crystal	functional	remark	result
gas-phase reaction LaCp2(NMe2) → LaCp2 + NMe2	a collision-limit estimate on CCSD(T)//PBE0-D3(BJ)	not checked against measurements; a large T1 diagnostic	log10 of the upper limit to the high-pressure-limit rate constant (s⁻¹) at 200 °C -18.2; log10 of the upper limit to the high-pressure-limit rate constant (s⁻¹) at 300 °C -11.5; log10 of the upper limit to the high-pressure-limit rate constant (s⁻¹) at 400 °C -6.8
the gas-phase reaction [YMe3]2 → 2 YMe3	a collision-limit estimate on ωB97M-V//PBE0-D3(BJ)	not checked against measurements	log10 of the upper limit to the high-pressure-limit rate constant (s⁻¹) at 200 °C -4.1; log10 of the upper limit to the high-pressure-limit rate constant (s⁻¹) at 300 °C 0.1; log10 of the upper limit to the high-pressure-limit rate constant (s⁻¹) at 400 °C 3.0
gas-phase reaction NbCl5(NH3) → NbCl5 + NH3	a collision-limit estimate on ωB97M-V//PBE0-D3(BJ)	not checked against measurements	log10 of the upper limit to the high-pressure-limit rate constant (s⁻¹) at 200 °C 5.1; log10 of the upper limit to the high-pressure-limit rate constant (s⁻¹) at 300 °C 7.1; log10 of the upper limit to the high-pressure-limit rate constant (s⁻¹) at 400 °C 8.5
gas-phase reaction V(NtBu)(OMe)3 → V(NtBu)(OMe)2 + OMe	a collision-limit estimate on ωB97M(2)//PBE0-D3(BJ)	not checked against measurements	log10 of the upper limit to the high-pressure-limit rate constant (s⁻¹) at 200 °C -21.8; log10 of the upper limit to the high-pressure-limit rate constant (s⁻¹) at 300 °C -14.5; log10 of the upper limit to the high-pressure-limit rate constant (s⁻¹) at 400 °C -9.3
gas-phase reaction VPhCl3 → VCl3 + Ph	a collision-limit estimate on PBE0-D3(BJ)	not checked against measurements	log10 of the upper limit to the high-pressure-limit rate constant (s⁻¹) at 300 °C 0.1; log10 of the upper limit to the high-pressure-limit rate constant (s⁻¹) at 400 °C 2.9
gas-phase reaction Pt(PF3)4 → Pt(PF3)3 + PF3	a collision-limit estimate on ωB97M-V//PBE0-D3(BJ)	not checked against measurements	log10 of the upper limit to the high-pressure-limit rate constant (s⁻¹) at 200 °C 7.9; log10 of the upper limit to the high-pressure-limit rate constant (s⁻¹) at 300 °C 10.1; log10 of the upper limit to the high-pressure-limit rate constant (s⁻¹) at 400 °C 11.7
gas-phase reaction Bi(CF3)3 → Bi(CF3)2 + CF3	a collision-limit estimate on ωB97M-V//PBE0-D3(BJ)	not checked against measurements	log10 of the upper limit to the high-pressure-limit rate constant (s⁻¹) at 200 °C -2.1; log10 of the upper limit to the high-pressure-limit rate constant (s⁻¹) at 300 °C 1.8; log10 of the upper limit to the high-pressure-limit rate constant (s⁻¹) at 400 °C 4.5